Simulation summary

We ran r²SCAN with HSE06's shift on amorphous Si57Al30Y13 oxynitride with 15% N (remark: a learned potential made the glass) and found that its calculated E_Tauc is 5.43 eV and its RI at 633 nm is 1.683.
We ran r²SCAN with HSE06's shift on SiO₂-B₂O₃-K₂O glass (molar ratio 66.7:29.3:4) (remark: a learned potential made the glass) and found that its calculated E_Tauc is 7.80 eV and its RI at 633 nm is 1.478.